Computed values

We ran LDA on Ag2Au3Cd3 (No. 12) and found that its DOS near EF (about ±0.4 eV) is 0.278 states/eV per atom.